Calculated properties

Mg3ZnO4 (#221); PBEsol0; calculated smallest direct gap: 5.896 eV
4H-germanium carbide, initial symmetry P63mc; GW (G0W0 from PBEsol); calculated smallest direct gap: 4.108 eV
monoclinic WO3 (P21/c), -2.4% uniaxial strain along [100], other dimensions held; DFT (PBE); calculated smallest direct gap: 1.502 eV; vs experimental value: unstrained WO3 (P21/c): smallest direct gap = 3.5 eV (direct optical gap, photoelectrochemical)
calcite-type scandium borate, P = 6 GPa; PBE0; calculated smallest direct gap: 7.137 eV